crystal & symmetry & method & volume [A^3/atom] \\
\hline
trigonal KYSe2 & P-3m1, trigonal & PET-OMAD-S+D3(BJ) (machine-learned potential) & 27.1 \\